DFT results

Sc2SeS [P63/mmc] (spin-orbit: if heavy) was studied in r2SCAN, where its ρ(300 K) for 8 nm × 8 nm wire (r2SCAN, SOC-corrected where applicable) equals 58.4 uOhm cm.
InVO4-V was studied in HSE06, where its total magnetic moment per atom equals 0.00 μ_B/atom.
the lanthanum yttrium gallium oxide LaYGa2O6 [Pmc21] was studied in HSE06, where its total magnetic moment per atom equals 0.00 μ_B/atom.
Within r2SCAN+rVV10, Ge2SbAsSe2 [P3m1] is found to have a total magnetic moment per atom of 0.00 μ_B/atom.